First-principles data

CaBaSn₂O₆ in P4/mmm
functional: SevenNet-l3i5+D3(BJ) (machine-learned potential)
volume: 13.8 Å^3/atom

FeCo₉ in Amm2, P = 6 GPa
functional: DFT (PBE)
volume: 10.7 Å^3/atom

ordered W₀.₁₂₅Mo₀.₈₇₅N in P3m1
functional: DFT (PBEsol)
volume: 9.8 Å^3/atom

CaCd₂ in I4/mmm
functional: MS2
volume: 25.0 Å^3/atom